First-principles data

We ran r2SCAN+rVV10 on the reaction Si-H* + InMe3 → Si-InMe2* + CH4 (ligand exchange on a hydrogen-ended surface) on 4H-SiC(0001), with one H on each top Si atom (0.98 nm² cell) (remark: on the hexagonally stacked one of this polytype's two terraces) and found that its In–Si interatomic distance for the new bond in the product structure is 2.64 Å.